DFT results

According to LDA on r2SCAN+rVV10 geometries, a free-standing (001) slab of polar orthorhombic (Pca21) ZrO2 with 6 cation layers (1 Sn_Zr per 1×2 surface cell (53 Å²) in cation layer 1 from the P+ surface, 2 × (OH⁻ on P+, H⁺ on P−) adsorbed per cell, polar axis ∥ [001]) (remark: the same calculation in r2SCAN+rVV10 missed its lab check) has a segregation energy from the film's middle (negative if favorable) of -0.513 eV per Sn.